[PET-OMat-S (machine-learned potential)] Ta2Co3Al in P4/mmm: elastic constant C44 = 85.18 GPa, Poisson's ratio (Hill average) = 0.350, longitudinal speed of sound in a polycrystal = 4.899 km/s, transverse speed of sound in a polycrystal = 2.355 km/s, elastic Debye temperature = 332.6 K
[PET-OMat-S (machine-learned potential)] tetragonal Hf2ZrGe2 in P4/mbm, no. 127, at the lattice parameters of Hf2VGe2: elastic constant C44 = 115.1 GPa, Poisson's ratio (Hill average) = 0.281, longitudinal speed of sound in a polycrystal = 5.332 km/s, transverse speed of sound in a polycrystal = 2.941 km/s, elastic Debye temperature = 376.3 K
[PET-OMAD-S (machine-learned potential)] tetragonal Mg4Ag3 in I4/mmm, no. 139: elastic constant C44 = 49.92 GPa, Poisson's ratio (Hill average) = 0.321, longitudinal speed of sound in a polycrystal = 4.088 km/s, transverse speed of sound in a polycrystal = 2.100 km/s, elastic Debye temperature = 265.8 K
[PET-MAD-S 1.6+D3(BJ) (machine-learned potential)] tetragonal CsNa2PSe4 in I-42m, no. 121: elastic constant C44 = 5.11 GPa, Poisson's ratio (Hill average) = 0.334, longitudinal speed of sound in a polycrystal = 3.101 km/s, transverse speed of sound in a polycrystal = 1.548 km/s, elastic Debye temperature = 166.2 K
[PET-MAD-S 1.6 (machine-learned potential)] rhombohedral ZrTi6Sn4 in R-3m, no. 166: elastic constant C44 = 26.64 GPa, Poisson's ratio (Hill average) = 0.387, longitudinal speed of sound in a polycrystal = 4.628 km/s, transverse speed of sound in a polycrystal = 1.989 km/s, elastic Debye temperature = 249.6 K
[SevenNet-0 (machine-learned potential)] Mn2Ru4SiGe in P4/mmm: elastic constant C44 = 51.02 GPa, Poisson's ratio (Hill average) = 0.412, longitudinal speed of sound in a polycrystal = 5.666 km/s, transverse speed of sound in a polycrystal = 2.194 km/s, elastic Debye temperature = 312.9 K
[PET-OMat-S (machine-learned potential)] tetragonal TaPt4Ni4 in I4/mmm, no. 139: elastic constant C44 = 114.4 GPa, Poisson's ratio (Hill average) = 0.333, longitudinal speed of sound in a polycrystal = 4.609 km/s, transverse speed of sound in a polycrystal = 2.308 km/s, elastic Debye temperature = 321.1 K
[DFT (PBEsol)] trigonal KPtO6I in P312, no. 149: elastic constant C44 = 15.24 GPa, Poisson's ratio (Hill average) = 0.296, longitudinal speed of sound in a polycrystal = 4.162 km/s, transverse speed of sound in a polycrystal = 2.241 km/s, elastic Debye temperature = 298.2 K
[PET-OMat-S (machine-learned potential)] tetragonal Mn5Fe2Pt3 in P4/mmm, no. 123 (remark: doubtful: it relaxed to a cell whose proportions differ from the given one's by over 8%): elastic constant C44 = 96.49 GPa, Poisson's ratio (Hill average) = 0.308, longitudinal speed of sound in a polycrystal = 4.001 km/s, transverse speed of sound in a polycrystal = 2.105 km/s, elastic Debye temperature = 293.3 K
[PET-MAD-S 1.6 (machine-learned potential)] hexagonal La2GaAl2Sn in P-6m2, no. 187: elastic constant C44 = 42.51 GPa, Poisson's ratio (Hill average) = 0.278, longitudinal speed of sound in a polycrystal = 4.555 km/s, transverse speed of sound in a polycrystal = 2.528 km/s, elastic Debye temperature = 284.4 K
[MACE-MPA-0 (machine-learned potential)] tetragonal CoPd2Zn in P4mm, no. 99: elastic constant C44 = 94.14 GPa, Poisson's ratio (Hill average) = 0.359, longitudinal speed of sound in a polycrystal = 4.583 km/s, transverse speed of sound in a polycrystal = 2.148 km/s, elastic Debye temperature = 299.3 K
[PET-OMat-S (machine-learned potential)] tetragonal ScTi4Tl5 in P4/mmm, no. 123: elastic constant C44 = 53.59 GPa, Poisson's ratio (Hill average) = 0.287, longitudinal speed of sound in a polycrystal = 3.608 km/s, transverse speed of sound in a polycrystal = 1.971 km/s, elastic Debye temperature = 238.1 K